DFT results

## biaxially strained (−3.0%) GaN(0001) with H termination outside the reaction site, reaction CH3* + H* → CH4(g) (recombinative desorption) at two neighbouring top atoms (Ga-CH3 and Ga-H), H on three top atoms in four, 0.99 nm² cell
transition-state theory on rev-vdW-DF2//r2SCAN+rVV10 results
remark: r2SCAN+rVV10 missed its lab check on barriers
lg(k/s⁻¹) at 700 °C: 1.2
lg(k/s⁻¹) at 900 °C: 3.2
lg(k/s⁻¹) at 1100 °C: 4.7

## clean Si0.5Ge0.5(001)-(2×1) surface, pseudomorphically strained to Si (−2.0% strain), reaction PH3(g) → PH2* + H* (dissociative adsorption) at the two atoms of one dimer (bare Ge and bare Ge), 2.36 nm² cell
transition-state theory on RPBE//r2SCAN+rVV10 results
remark: r2SCAN+rVV10 missed its lab check on barriers; one random arrangement of the alloy; the adsorbed state is at another site
log10(k/s⁻¹) from the adsorbed state at 400 °C: 4.1
log10(k/s⁻¹) from the adsorbed state at 600 °C: 6.1
log10(k/s⁻¹) from the adsorbed state at 800 °C: 7.3
log10(k/s⁻¹) from the adsorbed state at 1000 °C: 8.1

## hydroxylated (101) surface of α-cristobalite SiO2, 4.9 OH nm⁻², all single silanols, reaction O-SiH2(NEt2)* + N2O → O-SiH(NEt2)(OH)* + N2 (oxidant's insertion; following O-H* + SiH2(NEt2)2 → O-SiH2(NEt2)* + HNEt2; the grafted Si is bonded to one O of the surface), 1.63 nm² cell
transition-state theory on r2SCAN+rVV10 results
remark: not checked against measurements
log10(k/s⁻¹) from the adsorbed state at 300 °C: -5.0
log10(k/s⁻¹) from the adsorbed state at 400 °C: -2.5

## H-terminated Ge(100)-(2×1) (one H per dimer atom), etch step (*Ge)2(*GeH)GeH + HF(g) + H2O(g) → (*Ge)(*GeH)GeHF + *GeH + H2O(g) (HF breaking the Ge-Ge back bond, with H2O as the proton's relay), 1.28 nm² cell
transition-state theory on HSE06-D3(BJ)//r2SCAN+rVV10 with a ωB97M-V cluster correction results
remark: r2SCAN+rVV10 missed its lab check on barriers
log10(k/s⁻¹) for barrier crossing from the adsorbed state at 25 °C: -20.2
log10(k/s⁻¹) for barrier crossing from the adsorbed state at 250 °C: -6.4
log10(k/s⁻¹) for barrier crossing from the adsorbed state at 600 °C: 0.9